Relaxed structures from a DFT study of the aqueous cleavage of the Ge-O bond of Ge(SiH3)3-OH (a cluster model of SiGe) by H2O2 (keeping its O-O bond); 3 further explicit waters

They can include metastable forms and fragments. Learned potentials proposed many of the starting structures.

The reactants' complex (1 Ge, 18 H, 6 O and 3 Si atoms, singlet), relaxed in B3LYP-D4 in a continuum of water:
28
pbc="F F F"
Si -1.881 0.65 -2.722
Ge -1.627 0.262 -0.365
Si -2.634 -1.775 0.413
Si -2.109 2.171 1
O 0.192 0.062 -0.07
O 3.777 -0.527 1.584
O 3.705 -0.406 0.148
O 1.195 -0.765 2.302
O 1.719 -1.953 -1.061
O 2.237 1.815 -0.186
H -1.335 -0.505 -3.481
H -1.142 1.879 -3.11
H -3.32 0.817 -3.052
H -2.289 -1.983 1.843
H -4.111 -1.697 0.271
H -2.126 -2.923 -0.381
H -1.779 1.87 2.417
H -3.55 2.514 0.892
H -1.293 3.327 0.545
H 0.606 -0.692 -0.561
H 2.826 -0.682 1.854
H 3.267 0.486 0.016
H 0.738 -0.451 1.479
H 0.898 -1.68 2.419
H 1.906 -1.966 -2.012
H 2.5 -1.512 -0.652
H 1.399 1.286 -0.136
H 2.231 2.378 0.603

The products' complex (1 Ge, 18 H, 6 O and 3 Si atoms, singlet), relaxed in B3LYP-D4 in a continuum of water:
28
pbc="F F F"
Si 1.713 2.319 0.727
Ge -0.304 1.081 1.141
Si -2.027 2.32 2.266
Si 0.092 -1.121 2.023
O 0.62 -3.16 -1.499
O -2.275 0.355 -0.641
O -0.936 0.903 -0.622
O 2.395 -1.097 -1.696
O 0.64 0.659 -2.813
O -1.885 -2.255 -0.986
H 2.721 1.447 0.074
H 2.243 2.793 2.031
H 1.42 3.483 -0.146
H -1.479 2.854 3.539
H -2.458 3.447 1.402
H -3.19 1.448 2.565
H -1.173 -1.89 2.117
H 1.059 -1.846 1.164
H 0.667 -0.959 3.383
H 0.658 -3.607 -2.358
H -2.106 -0.625 -0.772
H 0.01 0.77 -2.06
H 1.287 -2.428 -1.559
H 2.632 -0.746 -0.824
H 0.971 1.551 -2.998
H 1.821 -0.398 -2.103
H -0.96 -2.569 -1.171
H -2.155 -2.729 -0.185

A reactant or product on its own (1 Ge, 10 H, 2 O and 3 Si atoms, singlet), relaxed in B3LYP-D4 in a continuum of water:
16
pbc="F F F"
O -0.595 -2.156 -1.551
O -1.334 -1.036 -0.991
Ge -0.142 0.07 -0.042
Si 0.566 -1.177 1.889
Si 1.618 0.59 -1.594
Si -1.611 1.905 0.454
H -0.871 -2.894 -0.979
H -0.617 -1.55 2.705
H 1.477 -0.325 2.696
H 1.285 -2.406 1.47
H 2.544 -0.56 -1.741
H 1.02 0.919 -2.913
H 2.373 1.762 -1.085
H -2.109 2.511 -0.806
H -2.759 1.432 1.267
H -0.843 2.916 1.223
